CCSD(T)//ωB97X-D3(BJ) run on gas-phase dissociative electron attachment e⁻ + HfCl2(OEt) → HfCl2⁻ + OEt (remark: not checked against measurements; a structure keeps a stray imaginary mode) finished: thermodynamic threshold energy at 0 K = 3.94 eV
r2SCAN+rVV10//rev-vdW-DF2 run on CH2NH adsorbed on Si-terminated IrSi(011) (axes b < a < c) (remark: the same calculation in rev-vdW-DF2 missed its lab check on binding energies) finished: adsorption Gibbs free energy ΔG_ads(T, p) at T = 200 °C and p = 10 Pa, harmonic approximation = -0.59 eV, adsorption Gibbs free energy ΔG_ads(T, p) at T = 300 °C and p = 10 Pa, harmonic approximation = -0.31 eV, adsorption Gibbs free energy ΔG_ads(T, p) at T = 400 °C and p = 10 Pa, harmonic approximation = -0.04 eV